one Sn atom on free-standing monolayer GaSe with one Se vacancy in the upper face / rev-vdW-DF2 on r²SCAN+rVV10 geometries (remark: not checked against measurements; may not be converged; assumes that the spin changes freely) / through-sheet diffusion barrier from the deepest site 2.10 eV
single Hf atom on free-standing ML 1T-PtS2 with a top-bottom S vacancy pair at the shortest possible separation / r²SCAN+rVV10 (remark: not checked against measurements; may not be converged; the empty opening is metastable; leaving the opening costs more; a lower state that displaces an atom of the sheet isn't counted; a site away from the opening is lower) / through-sheet diffusion barrier from the deepest site 0.56 eV
Ta single atom + V_Se(top) in free-standing InSe monolayer / r²SCAN+rVV10 (remark: not checked against measurements; may not be converged; a lower state that displaces an atom of the sheet isn't counted) / through-sheet diffusion barrier from the deepest site 0.94 eV
lone titanium (Ti) atom on free-standing pristine monolayer 1H-MoS2, lattice stretched 6% in both in-plane directions / rev-vdW-DF2 on r²SCAN+rVV10 geometries (remark: not checked against measurements; may not be converged; the highest hop lies on one face, not in the crossing) / through-sheet diffusion barrier from the deepest site 1.81 eV
h-BN monolayer, free-standing, with a 21.8° tilt grain boundary of 5- and 7-membered rings with like-atom N-N bonds, and one Li atom / HSE06+rVV10 on r²SCAN+rVV10 geometries (remark: not checked against measurements) / through-sheet diffusion barrier from the deepest site 2.23 eV
one rhodium atom on an unsupported, defect-free monolayer of 1H-TaS2 / r²SCAN+rVV10 on rev-vdW-DF2 geometries (remark: not checked against measurements; noisy, as this method makes the sheet falsely magnetic) / through-sheet diffusion barrier from the deepest site 2.90 eV
one Sr atom on free-standing monolayer 1T-SnS2 with one S vacancy in the upper face / HSE06+rVV10 on r²SCAN+rVV10 geometries (remark: not checked against measurements; the highest hop lies on one face, not in the crossing) / through-sheet diffusion barrier from the deepest site 2.03 eV
Sn adatom on free-standing 1H-TaS2 monolayer with a Ta monovacancy / RPBE on rev-vdW-DF2 geometries (remark: not checked against measurements; leaving the opening costs more) / through-sheet diffusion barrier from the deepest site 0.99 eV
Sb adatom on free-standing 1H-MoS2 monolayer with a Mo monovacancy / HSE06+rVV10 on r²SCAN+rVV10 geometries (remark: not checked against measurements; assumes that the spin changes freely; leaving the opening costs more) / through-sheet diffusion barrier from the deepest site 2.96 eV
Ta single atom + 2 V_S2 (adjacent columns) in free-standing 1H-MoS2 monolayer / RPBE on r²SCAN+rVV10 geometries (remark: not checked against measurements; leaving the opening costs more; a lower state that displaces an atom of the sheet isn't counted) / through-sheet diffusion barrier from the deepest site 1.91 eV
one Si atom on free-standing graphene with a divacancy / RPBE-D3(0) on r²SCAN+rVV10 geometries (remark: r2SCAN+rVV10 missed the one such barrier measured; only between two bound sites, not for getting free; partly strain, at r2SCAN+rVV10's lattice constant) / barrier to pass through the sheet from its deepest site 4.75 eV
Fe single atom on a free-standing 1H-MoTe2 monolayer with a single O-for-Te substitution in the top Te layer / rev-vdW-DF2 on r²SCAN+rVV10 geometries (remark: not checked against measurements; assumes that the spin changes freely) / through-sheet diffusion barrier from the deepest site 1.04 eV